DFT results

When ScCdInO<sub>4</sub> (space group R3m, no. 160) is calculated with LDA, the lattice constant a is 3.415 Å, the lattice constant c is 27.45 Å, the density is 6.042 g/cm³, the mean distance to the nearest neighbour is 2.082 Å and the shortest distance between two atoms is 1.972 Å.
We ran PBE on the (001) surface of B20 MnSi (space group P213) (4.5 Å film) and found that its density of states within about 0.2 eV of the Fermi level is 0.635 states/eV per atom, its spin polarisation near the Fermi level is -19.54 % and its largest spin moment on one atom is 2.740 μB.